| Compound | Case | Functional | Remark | Site-projected s spin magnetisation (PAW sphere) [electrons] | p component of the local spin magnetization in the PAW sphere [electrons] | Spin-up minus spin-down d occupation in the atom's PAW sphere [electrons] |
|---|---|---|---|---|---|---|
| InGaZnO4 with an amorphous structure | Zn atom (neighbours O at 1.92, 1.95 and 2.02 Å; nearest metal In at 2.84 Å; 1.87 Å from the defect) at an O vacancy (charge +1; the missing O was bonded to 3 In and 1 Zn; nearest metals In at 1.8 Å, Zn at 1.9 Å, In at 2.5 Å, In at 2.6 Å and Ga at 3.5 Å) | HSE06 on r2SCAN geometries | a learned potential made the glass; this form is never the stable one in HSE06 | 0.027 | 0.038 | 0.021 |